trigonal rubidium mercury thallium chloride RbHgTlCl6 [P312], neutral O in an interstitial position (O_{i}), 27-atom simulation cell | HSE06 | theoretical largest E_g near the Fermi energy: 2.911 eV | theoretical HOMO-LUMO gap: 2.911 eV
trigonal TaVCSi [P-3m1], neutral native Ta interstitial (Ta_{i}), 32-atom simulation cell | HSE06 | electronic density of states near the Fermi level (within about 0.4 eV): 0.342 states/eV per atom
GeSi11 [R3], Sn substituting for Ge, 1 in 4 | HSE06 (remark: doubtful: it includes the strain energy of another functional's geometry) | substitution energy: 0.53 eV
TiTaO4, (010) film, about 11 Å thick (on the ordered crystal's own axes) | PBEsol+DMFT | largest local d moment surviving at long times in the paramagnet: 0.908 Bohr magnetons | instantaneous d-shell moment (maximum over sites): 1.344 Bohr magnetons
tetragonal intermetallic Zr3Ru4Ga [P4/mmm], neutral Ga-on-Zr antisite (GaZr) (8-fold site), relative to the pure elements, supercell of 32 atoms | MACE-MPA-0 (machine-learned potential) | E_f: 0.62 eV
tetragonal VN (vanadium nitride) [I4_1md], (110) face, 7.5 Å slab | r2SCAN | E_vac − E_CBM: 3.00 eV
tetragonal intermetallic V4Ru3Co [P4/mmm], substitutional Mo on the Ru site (Mo_{Ru}) (8-fold site), site fraction 1/12 | PET-OMat-S (machine-learned potential) | substitution energy: -0.22 eV
hexagonal Ti6BP2(10-10) surface [P-62m], 5.6 Å slab | r2SCAN | theoretical E_gap: 0.00 eV
HfRhSi, (100) film, about 13 Å thick, with Nb for the outermost Hf | LDA (remark: doubtful) | electron work function: 3.46 eV
orthorhombic calcium tin sulfide Ca2SnS4 [Ama2], neutral S vacancy (VS) (site 3 of 3), relative to the pure elements, supercell of 28 atoms | PET-MAD-S 1.6+D3(BJ) (machine-learned potential) | E_f: 1.68 eV
monoclinic CuYSTe(010) surface [P2_1/c], 11.0 Å slab | r2SCAN | E_vac − E_CBM: 4.60 eV
orthorhombic intermetallic TiMoAg3Al3 [Pmmm] | HSE06 | electronic density of states near the Fermi level (within about 0.4 eV): 0.512 states/eV per atom
SrBiO3, (11-20) film, about 12 Å thick (on the ordered crystal's own axes) | HSE06 | ionization potential (IP): 5.54 eV
triclinic WMoCuYO8 [P1] | PBEsol | onset energy of strong light absorption (abs. coeff. 10/μm): 1.533 eV | RI at 589 nm: 2.120 | RI at 193 nm: 1.864 | optical extinction coefficient at a wavelength of 193 nm: 0.860
tetragonal Al2MgGeN4 [I-42m] | PBEsol (remark: without LO-TO splitting) | highest phonon wavenumber at q = 0 (without LO–TO splitting): 715 cm^-1
trigonal AlIn5P5Sb [P3m1], substitutional Si on the P site (SiP) (site 2 of 5), site fraction 1/15 | LDA (remark: doubtful) | total magnetization of the cell: 0.440 Bohr magnetons | highest spin moment of any atom: 0.065 Bohr magnetons